First-principles data

Compound  Space group  Theory  Reflectance at 450 nm [%]  Reflectance at 550 nm [%]  Reflectance at 633 nm [%]  Reflectance at 650 nm [%]
Nb₄GaGe  P4/mcc, No. 124  r2SCAN  54  54  55  55
Mg₈In  I4/mmm, No. 139  r2SCAN  89  90  89  89
Ca₂Rh₃CuAs₄  P4̄m2, No. 115  r2SCAN  34  46  55  58
Sc₄MoAl₃  I4/mmm, No. 139  r2SCAN  54  51  53  52